DFT results

crystal  space group  method  spectral width of the hyperbolic regime [eV]  ⟨ε2^inter⟩ (800–2500 nm)
Rh2PdGa2  P4/mbm  DFT-r2SCAN  0.00  44
orthorhombic Y2CuSn3  Fmmm  DFT-r2SCAN  0.00  24
tetragonal Y2CuGa  P4/mmm  DFT-r2SCAN  0.00  23
orthorhombic Pt3Ge2  Cmcm  DFT-r2SCAN  0.00  26
tetragonal V5Mo4Mn  P4/mmm  DFT-r2SCAN  0.00  51
tetragonal Sn5As4P  I4/mmm  DFT-r2SCAN  0.00  5.4
BaRhIn  Pnma  DFT-r2SCAN  0.00  29
rhombohedral NiAuSn6  R-3  DFT-r2SCAN  0.00  96